Calculated properties

At the r²SCAN level, a (110) film of Fe (about 11 Å thick, with Ir for the outermost Fe) shows a spin polarization near the Fermi level of -39.10 %.
At the GGA-PBE level, a (111)-oriented film of FeNi₃ (about 8 Å thick, with Co for the outermost Ni) (remark: doubtful) shows a spin polarization near the Fermi level of -74.73 %.